Simulation summary

an extra Ag atom in hydrogenated amorphous silicon carbide (SiC:H) with 42% H, charge 0, mean over cells' lowest sites / r²SCAN (remark: the glass is a bond-switching model) / total magnetization: 1 μB
(V_O + 2H) defect near the interface of Al2SiO5 with the GaN(0001) substrate, interface 1, GaN (0001) (Ga face)/amorphous Al2SiO5, d = 0.8 Å into the Al2SiO5 / HSE (remark: one site in one model) / M_tot (spin) for charge state +2: 0.00 μB
Ga_Sn–V_S complex in free-standing monolayer 1T-SnS2 / HSE (remark: such sites, shapes and spins missed their lab check) / μ_spin, net, at charge +2: 1 μB / d(Ga–S) to the nearest neighbour at q = +2: 2.27 angstrom / Bader charge of the Ga atom in charge state +2: 1.35 e / μ_spin, net, at charge +1: 0.0 μB / d(Ga–S) to the nearest neighbour at q = +1: 2.30 angstrom / Bader charge of the Ga atom in charge state +1: 1.38 e
H-decorated O vacancy near the interface of amorphous ZrO2 on amorphous Al2O3, 5.2 Å from interface 1 on the amorphous Al2O3 side / HSE (remark: one site in one model) / M_tot (spin) for charge state 0: 1 μB / nearest-neighbor distance of the H atom, to Al, charge state 0: 1.622 angstrom / intrinsic atomic orbital charge, H atom, q = 0: -0.21 e / highest Hirshfeld atomic spin density, on Al, q = 0: 0.34 μB
Al on In's site with added F near the interface of amorphous HfO2 on amorphous In2O3, 3.0 Å into the amorphous In2O3 from interface 1 / HSE (remark: one site in one model) / M_tot (spin) for charge state 0: 1 μB / highest Hirshfeld atomic spin density, on O, q = 0: 0.53 μB
F-decorated O vacancy near the interface of amorphous HfO2 on amorphous SiO2, 2.7 Å from interface 1 on the amorphous HfO2 side / HSE (remark: one site in one model) / M_tot (spin) for charge state -1: 0.00 μB / nearest-neighbor distance of the F atom, to Hf, charge state -1: 2.127 angstrom / intrinsic atomic orbital charge, F atom, q = -1: -0.47 e
In_S defect in a free-standing 1T-HfS2 monolayer / HSE (remark: such sites, shapes and spins missed their lab check) / μ_spin, net, at charge +2: 1 μB / d(In–S) to the nearest neighbour at q = +2: 3.09 angstrom / Bader charge of the In atom in charge state +2: 0.55 e / μ_spin, net, at charge +1: 0.0 μB / d(In–Hf) to the nearest neighbour at q = +1: 3.63 angstrom / Bader charge of the In atom in charge state +1: 0.45 e
oxygen vacancy with Cl added, close to the interface between Al2O3 and As-terminated In0.5Ga0.5As(001), 1.0 Å from the upper As-terminated (001) face of In0.5Ga0.5As, interface 1, into amorphous Al2O3 / HSE (remark: one site in one model; the defect moves or rebonds away from this site) / M_tot (spin) for charge state -1: 0.00 μB / nearest-neighbor distance of the Cl atom, to Al, charge state -1: 2.177 angstrom / intrinsic atomic orbital charge, Cl atom, q = -1: -0.28 e